With B2GP-PLYP-D3(BJ)//ωB97X-D3(BJ), we obtain for the gas-phase dissociative ionization e⁻ + CuCp(CO) → Cu(CO)⁺ + Cp + 2 e⁻ (remark: not checked against measurements) a thermochemical threshold energy at 0 K of 10.67 eV.
With DD-r²SCAN, we obtain for a carbon–fluorine defect pair (C_{O}–F_{i}) in quartz (SiO2) (P3221) (global-minimum configuration found for each charge state) (remark: not checked against measurements) a relaxation volume (charge -1, Fermi level at the valence band top) of 19.9 Å³, a relaxation volume (charge -1, Fermi level at the conduction band bottom) of -0.8 Å³, a slope of the formation energy with tensile biaxial strain in the (001) plane (charge -1, Fermi level at the valence band top) of -105 meV/%, a slope of the formation energy with tensile strain under uniaxial stress along [100] (charge -1, Fermi level at the valence band top, minimum over orientations) of -66 meV/% and a slope of the formation energy with tensile strain under uniaxial stress along [100] (charge -1, Fermi level at the valence band top, maximum over orientations) of -23 meV/%.
With optB88-vdW//rev-vdW-DF2, we obtain for CH2CHCH2 on Ru(0001) (cell cross-section 1.02 nm^2) a mean formation energy per adsorbate (1.0 per nm², against CH4(g) and H2(g)) of 1.77 eV, a mean formation energy per adsorbate (2.0 per nm², against CH4(g) and H2(g)) of 1.77 eV, a mean formation energy per adsorbate (2.9 per nm², against CH4(g) and H2(g)) of 1.80 eV, a mean formation energy per adsorbate (3.9 per nm², against CH4(g) and H2(g)) of 1.85 eV, a mean formation energy per adsorbate (4.9 per nm², against CH4(g) and H2(g)) of 2.24 eV and a mean formation energy per adsorbate (5.9 per nm², against CH4(g) and H2(g)) of 2.61 eV.
With RPBE-D3//r²SCAN+rVV10, we obtain for NH adsorbed on the clean α-Al2O3(0001) surface (molecular adsorbate, areal density 0.73 nm⁻²) (remark: not checked against measurements) an adsorption energy (negative if bound) of -1.67 eV.
Calculations on a Ga atom (bonded to 5 O; 3.36 Å from the defect) at interstitial H (charge -1; as H on metal; nearest metals Zn at 1.6 Å, In at 1.9 Å, In at 3.0 Å, Zn at 3.3 Å and Zn at 3.3 Å) in amorphous InGaZnO_x (In/Ga/Zn molar ratio 2/2/1) with r²SCAN (remark: such values missed their lab check; a learned potential made the glass; usually not the lowest form at this charge; includes a lasting rearrangement of the glass) yield a quadrupole coupling C_Q of ⁷¹Ga of 13.4 MHz and a field-gradient asymmetry η of 0.68.
Calculations on polar orthorhombic (Pca21) HfO2 with Lu on 12.5% of the cation sites and Nb on 12.5% of the cation sites (0 GPa, Hf24Lu4Nb4O64 quasirandom supercell, single configuration, single domain, 1-axis on the long axis, 3-axis on the polarization vector as defined from cubic fluorite) with HSE06 (remark: not checked against measurements) yield a piezoelectric constant d33 of -1.8 pm/V, a piezoelectric constant d31 of -7.3 pm/V, a piezoelectric constant d32 of -1.8 pm/V, a piezoelectric constant d15 of -5.3 pm/V, a piezoelectric constant d24 of 7.0 pm/V and a piezoelectric constant d33,f of a clamped film (along c) of -3.87 pm/V.
With HSE06 on r²SCAN geometries, we obtain for a Ga atom (neighbours O at 1.79, 1.81, 1.88 and 1.98 Å; nearest metal Ga at 2.90 Å; 2.81 Å from the defect) at interstitial H (charge +1; as a hydroxyl; nearest metals Zn at 2.4 Å, Zn at 2.5 Å, In at 2.6 Å, Ga at 2.6 Å and In at 2.7 Å) in amorphous In-Ga-Zn oxide (In:Ga:Zn = 1:3:2) (remark: such values missed their lab check; a learned potential made the glass) a quadrupole coupling C_Q of ⁷¹Ga of 28.8 MHz and a field-gradient asymmetry η of 0.28.
Calculations on tetragonal (P42/nmc) HfO2 with Sn on 12.5% of the cation sites (stress-free, one quasi-random Hf28Sn4O64 cell) with HSE06 on r²SCAN+rVV10 geometries (remark: not checked against measurements; the tetragonal cell is distorted, and is tetragonal only on average) yield a highest filled level relative to the polar Pca21 phase's (aligned at the anions) of 0.00 eV and a lowest empty level relative to the polar Pca21 phase's (aligned at the anions) of 0.04 eV.